{"formula": "glassy InGaZnO4", "case": "O atom (bonded to 2 In and 2 Zn; 3.79 Å from the defect) at interstitial H (charge -1; as H on metal; nearest metals Zn at 1.7 Å, In at 1.8 Å, Zn at 2.8 Å, In at 2.8 Å and Ga at 2.9 Å)", "xc": "r²SCAN", "remark": "not checked against measurements; a learned potential made the glass; usually not the lowest form at this charge; without the cell's charged background, about 0.2 eV higher per unit of positive charge; with the core hole its sign may differ", "initial-state O 1s core-level binding energy shift relative to the O average in the defect-free film [eV]": -0.45, "defect-induced initial-state shift in the O 1s binding energy of the same atom [eV]": -0.11}